Simulation summary

[HSE06] θ-Al2O3 [C2/m], Hf on Al's site next to Hf on Al's site, charge +1, spin 1/2, on the Al site with 6 O at a mean 1.93 Å and the Al site with 6 O at a mean 1.93 Å, about Cs symmetry, nucleus: Al with 6 O at 1.84 to 2.01 Å, 3.01 Å from the atom with the most spin, mean of 2 alike: quadrupole coupling constant C_Q(²⁷Al) = -1.82 MHz, EFG asymmetry parameter η = 0.62, spin density integrated over the atom's Voronoi cell = 0.002 electrons, l = 0 projected spin population in the atom's PAW sphere = 0.001 electrons
[r2SCAN] cubic Y2O3 [Ia-3], Al on Y's site next to Zr on Y's site, in its lowest form at each charge (remark: its two charges lie on unlike sites or axes; not checked against measurements): transition level ε(+2/+1) measured from the VBM = 0.09 eV, pressure coefficient of the (+2/+1) transition level relative to the valence band maximum = 16 meV/GPa, d[E_C − ε(+2/+1)]/dP = 11 meV/GPa
[LAK on r²SCAN geometries] non-crystalline In-Zn oxide of metal composition In:Zn = 1:2, Zn atom (bonded to 3 O; to 4 O without the defect; 3.21 Å from the defect) at interstitial H (charge -1; as a hydroxyl; nearest metals Zn at 2.4 Å, Zn at 2.5 Å, In at 2.9 Å, Zn at 3.0 Å and In at 3.1 Å) (remark: such values missed their lab check; a learned potential made the glass; it may ionize in a larger cell; metals trap two of the electrons, and in HSE06 such forms are almost never as stable as charge +1; includes a lasting rearrangement of the glass): ⁶⁷Zn quadrupole coupling C_Q (eQV_zz/h) = 50.1 MHz
[HSE06] O interstitial in amorphous Ga-Zn-O (Ga:Zn = 1:2) (remark: a learned potential made the glass; not checked against measurements; it may sooner change its charge at some sites; a lower hop is often missed): standard deviation over sites of the lowest single-hop barrier (charge -2, the spare oxide ion moves on) = 0.35 eV
[DD-PBE0 on HSE06 geometries] HZO [Pc], W–H defect pair (W_Hf–H_i), polar orthorhombic phase, Hf and Zr in alternate (001) planes, charge -2, spin 1/2, about C1 symmetry, nucleus: Zr with 7 O at 2.05 to 2.22 Å, 3.44 Å from the atom with the most spin (remark: not checked against measurements): ⁹¹Zr quadrupole coupling constant C_Q = -14.1 MHz
[PBEsol] α-cristobalite SiO2(101) surface with 4.9 single silanol groups per nm², band of the bend of OH bonded to Si and Zn (one mode per cell) at the reacting site after the step Zn-O-H* + Hf(NMe2)4 → Zn-O-Hf(NMe2)3* + HNMe2 (earlier: ZnMe2 binds at O-H and loses Me as CH4, then H2O replaces the grafted group's Me with OH, releasing CH4), 1.6 nm² cell (remark: not checked against measurements; the product may have lower forms; rough, from few k-points): IR intensity per cell summed over both in-plane directions = 120 km/mol
[DD-r²SCAN] argutite (germanium dioxide), Hg-for-Ge substitution (Hg_Ge), net spin 2 μB at charge 0 and 1 μB at charge -1 (remark: such values missed their lab check): E_em^vert (e⁻ capture, initial q = 0) = 1.89 eV, vertical photoionization energy for electron emission from charge state -1 = 3.65 eV, vertical emission energy for radiative capture of a hole by the defect in charge state -1 = 1.35 eV, vertical photoionisation energy for hole release from charge state 0 = 3.11 eV
[r²SCAN+rVV10] α-AlF3(01-12) at its fivefold site, top Al atom (originally bonded to 5 F) carrying 1 CH3COO (the surface has 1 F fewer), 1.92 nm² cell: Bader atomic charge of Al = 2.66 e, combined Bader charge of the ligands = -0.83 e, displacement of the Al atom away from the surface = 0.18 angstrom, shortest bond distance from the Al atom to the surface = 1.79 angstrom, number of bonds still linking the Al atom to the surface = 5
[RPBE] Co [P63/mmc], interstitial S, ferromagnetic, most stable site, S next to 7 Co (remark: rough, from a coarse k-mesh): defect relaxation volume = 17.7 Å³
[PBEsol ΔSCF on r²SCAN geometries] boron nitride [F-43m], Mg–H defect pair (Mg_B–H_i), charge 0, atom: Mg with 4 N at 1.82 to 1.84 Å, part of the defect (remark: such values missed their lab check, which had only other elements; the frozen core may make Mg's shifts 10 to 20% too large): Mg 2p XPS chemical shift vs. Mg on the B site (q = -1) = 1.39 eV
[r2SCAN] Hg substituting for Al at the Σ9 (221)[1-10] symmetric tilt grain boundary in fcc Al, one Hg atom per 0.48 nm² of boundary, pulled along its normal at 0 K with the lateral lattice held, 80-site bicrystal 5.6 Å across at its narrowest with boundaries 14 Å apart (remark: not checked against measurements; the boundary with Hg gave way in part first, so it may depend much on the loading steps): theoretical tensile strength change compared with the solute-free boundary = -18.8 %
[r²SCAN+rVV10 on rev-vdW-DF2 geometries] H-capped Si(111) (every first-layer Si bearing a single H), ordered monolayer of the alkene C8H7F9 (Si-H* + R-CH=CH2 → Si-CH2CH2R*, R = 1H,1H,2H,2H-perfluorohexyl) (remark: this kind of calculation missed its lab check): grafting density σ with minimum energy per molecule (σ = 2.23, 2.61 or 3.13) = 3.13 molecules/nm²
[r2SCAN] amorphous Ga-Zn oxide (Ga:Zn = 1:5), O atom (bonded to 4 Zn at 1.91 to 2.08 Å), defect-free, quenched sample 7 (remark: such values missed their lab check; a learned potential made the glass): C_Q (e²qQ/h) of ¹⁷O = -1.64 MHz, EFG asymmetry parameter η = 0.27
[r²SCAN+rVV10] short-circuited TiN(111)/Hf0.5Zr0.5O2(001)/TiN(111) capacitor with a polar Pca2_1 film and N-terminated electrodes, 8 cation planes thick, ordered alloy, rock-salt TiN strained to fit the film, abrupt single-domain model, polarization counted from cubic fluorite, with 1/2 O removed for each outermost cation at its top interface, polarized away from the top interface, at the interface that the polarization points away from (remark: not checked against measurements): number of contacts per unit area between film Hf and electrode Ti atoms = 12.6 per nm², minimum d(Hf–Ti) across the interface (film Hf, electrode Ti) = 3.18 angstrom, mean contact distance d(Hf_film–Ti_electrode) = 3.53 angstrom, number of contacts per unit area between film Zr and electrode Ti atoms = 12.6 per nm², minimum d(Zr–Ti) across the interface (film Zr, electrode Ti) = 3.18 angstrom, mean contact distance d(Zr_film–Ti_electrode) = 3.51 angstrom
[optB86b-vdW on r²SCAN geometries] zirconium diboride [P6/mmm], Cr-for-Zr substitution (Cr_Zr) (remark: not checked against measurements; may not be converged with the cell's size): dissolution energy of Cr with elemental bulk Cr and Zr as reference states = 3.48 eV
[r²SCAN with HSE06 band edges] MgZn7Se8 [F-43m], Cr interstitial defect (Cr_i), an ordered alloy (remark: a lower state may be missing; less sure for a partly filled d or f shell; the host's gap may be too narrow): transition level ε(+2/+1) measured from the VBM = 0.84 eV, transition level ε(+2/+1) measured down from the CBM = 1.65 eV
[r2SCAN] substitutional Ga on an Hf site near the amorphous HfO2/amorphous InGaZn4O7 interface, 6.0 Å into the amorphous HfO2 from interface 2, at a site bonded to 6 O, Fermi level at the VBM of amorphous InGaZn4O7, against α-Ga and hcp Hf (remark: one site in one model; not checked against measurements): formation energy, charge state +2 = 6.81 eV, formation energy, charge state +1 = 5.98 eV, formation energy, charge state -1 = 7.56 eV
[r²SCAN on HSE06 geometries] aluminum nitride, Hf-for-Al substitution (Hf_Al), charge 0, spin 1/2, about Cs symmetry, nucleus: N with 4 Al at 1.87 to 1.90 Å, 3.55 Å from the atom with the most spin (remark: in a test radical the isotropic part was over 25% off the all-electron value): ¹⁴N Fermi contact hyperfine constant = 27.6 MHz, ¹⁴N anisotropic hyperfine constant b (A∥ = a + 2b) = 1.81 MHz
[a mean-field microkinetic model on rev-vdW-DF2 (worse than guessing on published processes)] Rh growth on the Rh(211) surface by thermal ALD with Rh(EtCp)(cod)/N2H4 cycles, doses: 10 Pa for 2 s then 100 Pa for 10 s, with 5 s purges, cod: 1,5-cyclooctadiene (remark: this model missed its lab check; every site acts as a step edge in the model; the precursor already loosens a ligand as it lands; the model has no sink for the precursor's carbon, so any that stays limits growth; no growth of Rh, with solid C favoured; that may be false, as this functional puts deposition too far uphill): net Rh gain per ALD cycle at a substrate temperature of 100 °C = 0.00 atoms/nm², net Rh gain per ALD cycle at a substrate temperature of 200 °C = 0.00 atoms/nm²
[r²SCAN+rVV10] non-centrosymmetric orthorhombic Pca21 Hf0.5Zr0.5O2 co-substituted with N on 3.12% of the anion positions and F on 3.12% of the anion positions, stress-free, one quasi-random Hf16Zr16O60N2F2 cell, single domain, axis 1 the long one and 3 along the polarization as counted from fluorite (remark: not checked against measurements): second-order elastic constant C44 = 90 GPa, second-order elastic constant C55 = 91 GPa, second-order elastic constant C66 = 129 GPa
[HSE06] germanium, Ga–N defect pair (Ga_Ge–N_Ge), at the measured lattice, charge -1, spin 1/2, about C3v symmetry, nucleus: Ga with 1 N at 2.14 Å and 3 Ge at 2.48 Å, part of the defect, 3.4 Å from the atom with the most spin (remark: the cell is far too small for this state; sensitive to the k-mesh): spin density integrated over the atom's Voronoi cell = 0.027 electrons, l = 0 projected spin population in the atom's PAW sphere = -0.001 electrons, net p-electron spin within the atom's projector augmented-wave sphere = 0.016 electrons
[rev-vdW-DF2] pyridine adsorbed on Pt(111), with a quarter layer of O in fcc hollows (2×2), coverage 0.94 per nm², intact (remark: at best metastable, as a reacted form is lower in r2SCAN+rVV10): minimum N-Pt distance between adsorbate N and surface Pt = 2.13 angstrom
[rev-vdW-DF2] the reaction Al(CH3)2Cl* → Al(CH3)2* + Cl* on Al-terminated RuAl(100) precovered with 1.9 chd per nm², 1.61 nm² cell, chd: 1,3-cyclohexadiene (remark: this method missed its lab check on clean surfaces' barriers): activation barrier relative to the adsorbed reactant = 0.56 eV, E_TS relative to the gas-phase reactant = -1.27 eV
[rev-vdW-DF2] reaction Ru(EtCp)2* → Ru(EtCp)* + (EtCp)* on Ru(0001) precovered with 7.5 CO per nm², 1.59 nm² cell (remark: this method missed its lab check on clean surfaces' barriers; any barrier to entering the layer is left out; DFT didn't follow the whole path): E_TS relative to the gas-phase reactant = -0.68 eV